1. Zn6S5Se in P3m1, V_S^0 (site 3 of 5), 36-atom supercell: HSE06@PBE computed width of the largest electronic gap close to EF 2.173 eV, computed gap between the highest occupied and lowest unoccupied levels 2.173 eV